Compound & Theory & Remark & Result & experiment \\
\hline
R-3m Bi(0001) on P-3m1 Mg3Sb2(0001) & r2SCAN+rVV10 with HSE06 band edges & this method failed a lab check: a barrier's change between two metals on one substrate & electron barrier 0.664 eV; hole barrier -0.146 eV & - \\
Pt (111)/hexagonal Si3N4 (0001) & r2SCAN+rVV10 with HSE06 band edges & this method failed a lab check: a barrier's change between two metals on one substrate & electron barrier 4.65 eV; hole barrier 1.14 eV & - \\
monolayer WSSe (Se side down) on Hf(10-10) & r2SCAN+rVV10 with HSE06 band edges & this method failed a lab check: a barrier's change between two contacts, against spectra & electron barrier 0.780 eV; hole barrier 1.15 eV & - \\
AgNbO3/CaSnO3 heterojunction on a (001) LSAT substrate & a dielectric-dependent hybrid + SOC & this method failed a lab check: barrier for electrons & electron barrier from the first layer into the second 1.53 eV & - \\
BaF2 (111)/Mg3Sb2 (0001) interface, fit 2 & r2SCAN+rVV10 with HSE06 band edges & - & valence offset (film less substrate) -6.39 eV; conduction offset (film less substrate) 1.93 eV & - \\
V (110)/hexagonal GaN (11-20), fit 2 & r2SCAN+rVV10 with HSE06 band edges & this method failed a lab check: a barrier's change between two metals on one substrate & electron barrier 0.711 eV; hole barrier 2.49 eV & - \\
Mg (10-10)/PtGe2 (101) interface, fit 2 & r2SCAN+rVV10 & - & shortest distance across 2.55 Å & - \\
a-Al2O3 with a BiRu overlayer & r2SCAN & a learned potential made the glass; this method failed a lab check: effective work function on HfO₂ & effective work function 4.24 eV & - \\
Fm-3m SrTe(100) on Fm-3m RbBr(100), fit 2 & r2SCAN+rVV10 with HSE06 band edges & - & valence offset (film less substrate) 2.15 eV; conduction offset (film less substrate) -1.01 eV & - \\
Ta2C (10-10)/cubic C (111), fit 4 & r2SCAN+rVV10 with HSE06 band edges & this method failed a lab check: a barrier's change between two metals on one substrate & electron barrier 4.18 eV; hole barrier 1.12 eV & - \\
KF (100)/BaSnO3 (100) interface & r2SCAN+rVV10 & - & work of separation 0.828 J/m²; shortest distance across 2.12 Å; interface dipole -2.70 eV & - \\
ZrTe (10-10)/cubic ZnS (110), fit 2 & r2SCAN+rVV10 with HSE06 band edges & this method failed a lab check: a barrier's change between two metals on one substrate & electron barrier 1.62 eV; hole barrier 1.78 eV & - \\
GaP/AlP heterojunction on a (001) AlP substrate & HSE06 + SOC & - & electron barrier from the first layer into the second -0.531 eV; hole barrier from the first layer into the second 0.632 eV; calculated first layer's gap 2.15 eV; calculated second layer's gap 2.25 eV & the interface of AlP with GaP (zincblende): valence band offset = 0.55 eV (GaP's edge is the higher) \\
P-6m2 WC(10-10) on C2/m TaSb2(20-1) & r2SCAN+rVV10 & - & work of separation 2.20 J/m²; shortest distance across 2.12 Å; contact potential 0.674 eV & - \\
Sr2PdO3 (001)/tetragonal BaTiO3 (210) interface & r2SCAN+rVV10 with HSE06 band edges & - & valence offset (film less substrate) 0.778 eV; conduction offset (film less substrate) -0.477 eV & - \\
film of GdSi on Ge (110) & r2SCAN with HSE06 band edges & 4f levels left out & electron barrier 0.500 eV; hole barrier 0.153 eV & - \\
R-3m PdCoO2(0001) on P63/mmc WB2(0001) & r2SCAN+rVV10 & - & work of separation 6.05 J/m²; shortest distance across 2.49 Å; contact potential -0.556 eV & - \\
Pt (110)/TlBr (110) & r2SCAN+rVV10 with HSE06 band edges & this method failed a lab check: a barrier's change between two metals on one substrate & electron barrier 0.719 eV; hole barrier 1.13 eV & - \\
1L-TiS3 supported on NbC (100) & r2SCAN+rVV10 with HSE06 band edges & the sheet didn't stay whole; this method failed a lab check: a barrier's change between two contacts, against spectra & electron barrier 0.107 eV; hole barrier 1.01 eV & - \\
Ir (111)/LiF (100) interface, fit 2 & r2SCAN+rVV10 & - & shortest distance across 3.03 Å; interface dipole 0.941 eV & - \\
HfIr3 (100)/CaS (100) interface & r2SCAN+rVV10 & - & shortest distance across 2.57 Å; interface dipole 3.04 eV & - \\
film of Y3Si5 on Ga2AsSb (110) & r2SCAN & - & interface energy -0.105 J/m² & - \\
YZn (100)/LiF (100) interface & r2SCAN+rVV10 & this method failed a lab check: work of separation & work of separation 0.290 J/m² & - \\
BaSe (100)/GaSb (110) interface & r2SCAN+rVV10 & - & work of separation 0.305 J/m²; shortest distance across 2.50 Å; interface dipole -1.15 eV & - \\
Pnma PbCl2(001) on Immm Rb2PtS2(001) & r2SCAN+rVV10 with HSE06 band edges & - & valence offset (film less substrate) -2.51 eV; conduction offset (film less substrate) -0.661 eV & - \\
BaF2 (110)/LaGaO3 (001) interface & r2SCAN+rVV10 with HSE06 band edges & - & valence offset (film less substrate) -2.85 eV; conduction offset (film less substrate) 0.484 eV & - \\
ScNiSb (110)/ferroelectric orthorhombic ZrO2 (110) interface & r2SCAN+rVV10 with HSE06 band edges & - & valence offset (film less substrate) 4.16 eV; conduction offset (film less substrate) -0.981 eV & - \\
NdS (100)/Ti5Si4 (001) interface & r2SCAN+rVV10 & - & work of separation 1.61 J/m²; shortest distance across 2.33 Å; contact potential -1.29 eV & - \\
W2C (101)/LaSb5O12 (10-11) & r2SCAN+rVV10 with HSE06 band edges & this method failed a lab check: a barrier's change between two metals on one substrate & electron barrier 1.49 eV; hole barrier 3.21 eV & - \\
MoO3 (100)/WS2 (0001) interface & r2SCAN+rVV10 & - & work of separation 0.261 J/m²; shortest distance across 3.04 Å; interface dipole 1.66 eV & - \\
η-Ti3N2 & rev-vdW-DF2 & - & volume 11.1 Å³/atom & - \\
Ni3S2 (01-12)/InN (11-20) interface & r2SCAN+rVV10 & - & shortest distance across 1.83 Å; interface dipole 0.350 eV & - \\